Calculations on the AgTaO3(101) surface (P4/mbm) (9.6 Å thick) with HSEsol yield a calculated smallest direct gap of 3.513 eV.
With r2SCAN meta-GGA, we obtain for the CsNiBr3(11-20) surface (P63/mmc) (11.1 Å thick) an electron affinity of 4.49 eV.
Calculations on a C_i^{0} center in SrIn6Ga2 (P4/mmm) (36 atoms per supercell, pure elements as reference) with SG4 (remark: doubtful: it includes the strain energy of another functional's geometry) yield a formation energy of 2.92 eV.
With r2SCAN meta-GGA, we obtain for an Ag_Ir center (site 1 of 4) in ScTi2Ir9 (P4/mmm) (with 5.56% silver) a density of states within about 0.4 eV of the Fermi level of 0.776 states/eV per atom.
Calculations on W2MoCrC4 (P-62m) with DFT (PBEsol) yield a density of 11.94 g/cm³, a mean distance to the nearest neighbour of 2.120 Å, a lattice constant a of 4.941 Å, a lattice constant c of 11.12 Å and a mean distance from C to its 6 nearest neighbours of 2.156 Å.
With r2SCAN meta-GGA, we obtain for an O_i^{0} center in IrIn2BiO8 (Cmmm) (supercell size: 24 atoms) (remark: not the ground state) a calculated widest gap near the Fermi level of 0.601 eV and a calculated gap between filled and empty levels of 0.258 eV.
With r2SCAN meta-GGA, we obtain for a Si_Al center (site 2 of 5) in MgLa2Al7 (P-4m2) (1 out of 28) a density of states within about 0.4 eV of the Fermi level of 0.446 states/eV per atom.
With HSE06 hybrid DFT, we obtain for the (10-10) surface of 2H-CuAlO2 (P63/mmc) (4.9 Å film) an ionization energy of 5.43 eV.